[hybrid DFT (HSE06)] MoSi2-type Ti2Pd (space group I4/mmm), Pd 3d5/2 core level: binding energy from the Fermi level = 334.72 eV
[DFT (r2SCAN)] SrZrTeO6 (space group P312) (remark: without LO-TO splitting): highest zone-center phonon = 688 cm-1
[DFT (r2SCAN)] LiBeBO3 (space group P-1): mean phonon frequency (Li) = 430 cm-1, mean phonon frequency (Be) = 663 cm-1, mean phonon frequency (B) = 920 cm-1, mean phonon frequency (O) = 538 cm-1
[DFT (r2SCAN)] Ca3SiO (space group Imma): mean electronic permittivity = 14.27
[HSE06+SOC] InTeS (space group P21/c): undoped Seebeck coefficient (300 K) = -125 μV/K, undoped Seebeck coefficient (600 K) = -30 μV/K, undoped Seebeck coefficient (900 K) = -15 μV/K
[r2SCAN and HSE06] manganese silicon nitride (space group Pna21): strongest infrared line = 708 cm-1, strongest infrared line's intensity = 588 km/mol, total infrared intensity = 4359 km/mol, highest polar longitudinal frequency = 1002 cm-1
[DFT (r2SCAN)] YNbN2 (space group P63/mmc): rms displacement along one axis at 0 K (Y) = 0.032 Å, rms displacement along one axis at 0 K (Nb) = 0.029 Å, rms displacement along one axis at 0 K (N) = 0.050 Å
[DFT (r2SCAN)] Cu3Sn (space group P63/mmc): plasma energy = 7.4 eV, root mean square Fermi speed = 1.08 ×10⁶ m/s, states of both spins at Fermi level = 0.25 per eV per atom, electron phonon coupling lambda = 0.31, transport electron phonon coupling = 0.33, phonon energy below which half of the transport coupling lies = 12 meV